{"compound": "AgNiO2", "space_group": "C2/c", "system": "(001) surface, 9.9 Å film", "method": "HSE06", "net moment [μB per atom]": 0.25}
{"compound": "monoclinic Zr3Fe2Si4", "space_group": "C2/m", "system": "(010) surface plane, film thickness 7.8 Å", "method": "HISS", "net moment [μB per atom]": 0.54}